DFT results

RbEuS2 (R-3m) was studied in hybrid DFT (HSE06), where its magnetization M equals 1.50 μB per atom.
A neutral Mg-on-Sn antisite (site 1 of 2) in MgSn2HgSe4 (P2/m) (32-atom cell, from the pure elements) was studied in PET-OMAD-S (machine-learned potential), where its defect formation enthalpy ΔH$_f$ equals -1.41 eV.
Within hybrid DFT (HSE06), the (010) surface of Ba2IrO3 (Immm) (6.0 Å film) is found to have a N(E) within ~0.2 eV of E$_F$ of 0.384 states/eV per atom.
Within DFT (PBEsol), a Ta atom occupying a Zr lattice site ($\mathrm{Ta_{Zr}}$) (next to 3 C) in AlCNZr$_3$ (#164) (1 in 18) is found to have a N(E) within ~0.4 eV of E$_F$ of 0.379 states/eV per atom.
the Ir-Zn-Ga compound Ir$_2$ZnGa (#123) was studied in r2SCAN+SOC, where its mean atomic volume equals 13.6 A^3/atom.
Within WC, a (100)-oriented film of Pd-Ni compound PdNi$_4$ (about 7 Å thick ({211} on the underlying cubic axes), with Pt for the outermost Ni) is found to have an electron work function of 5.36 eV.
A Cu atom occupying an Au lattice site ($\mathrm{Cu_{Au}}$) (site 4 of 4) in Ca$_3$Au$_8$Si$_3$ (calcium gold silicide) (#2) (1 in 16) was studied in SevenNet-l3i5 (machine-learned potential), where its substitution energy E$_{sub}$ equals 0.28 eV.
A vanadium atom occupying a Mo lattice site in a sheet of MgMoO$_6$Te (1 in 4) was studied in BEEF-vdW, where its calculated largest spacing between adjacent energy levels near the Fermi level equals 2.829 eV and its calculated energy gap between occupied and unoccupied states equals 0.000 eV.
A (100)-oriented surface of ZrTiSi$_4$ (zirconium titanium silicide) (#51) (3.6 Å film) was studied in r2SCAN+D3(BJ), where its electron work function equals 4.29 eV.
A neutral Ag vacancy ($\mathrm{V_{Ag}}$) (site 1 of 2) in Ag-Ga-Al compound Ag$_3$GaAl$_2$ (#59) (24-atom cell, from the pure elements) was studied in DFT (PBEsol), where its defect formation enthalpy ΔH$_f$ equals 0.77 eV.
A neutral La-on-Au antisite (12-fold site) in LaAu9Zn3 (P-1) (26-atom cell, from the pure elements) was studied in PET-OMAD-S (machine-learned potential), where its defect formation enthalpy ΔH$_f$ equals -0.53 eV.
Within DFT (LDA), BaMoW$_2$Se$_3$ (barium molybdenum tungsten selenide) (#11) (remark: doubtful: it includes the strain energy of another functional's geometry) is found to have an enthalpy of formation of -0.72 eV/atom.
Within DFT (PBEsol), SSe$_2$Sr$_6$Te$_3$ (#8) (remark: doubtful: it relaxed to a cell whose proportions differ from the given one's by over 8%) is found to have a m$_e$* of 0.36 m_0.
A Sc atom occupying a Zr lattice site ($\mathrm{Sc_{Zr}}$) (site 4 of 6) in Zr$_{10}$IrSb$_5$ (zirconium iridium antimonide) (#5) (1 in 20) was studied in DFT (PBEsol), where its N(E) within ~0.4 eV of E$_F$ equals 0.815 states/eV per atom.
A W atom occupying a Ta lattice site ($\mathrm{W_{Ta}}$) in CSb$_2$Ta$_2$ (#166) (1 in 14) was studied in DFT (r2SCAN), where its N(E) within ~0.4 eV of E$_F$ equals 0.419 states/eV per atom.
the Sc-Hf-Cu compound ScHf$_2$Cu$_9$ (#12) was studied in r2SCAN+SOC, where its N(E) within ~0.4 eV of E$_F$ equals 0.747 states/eV per atom.